Computed values

With r2SCAN+rVV10, we obtain for one Kr atom in a-SiO2 (normal density, bond-switching model) (static geometry at the minimum-energy site of one simulation cell, centre 3.6 Å from the closest atom of the guest-free glass, closest contact Kr···O = 3.61 Å) (remark: the glass is a bond-switching model) a QTAIM charge of Kr of 0.01 e, a max. glass-atom displacement of 0.05 Å and an E_strain (glass) of 0.00 eV.
Calculations on one Kr atom in non-crystalline HfSiO4 (static geometry at the minimum-energy site of one simulation cell, centre 2.59 Å from the closest atom of the guest-free glass, closest contact Kr···O = 2.82 Å) with r2SCAN+rVV10 (remark: a learned potential made the glass) yield a QTAIM charge of Kr of 0.02 e, a max. glass-atom displacement of 0.26 Å and an E_strain (glass) of 0.14 eV.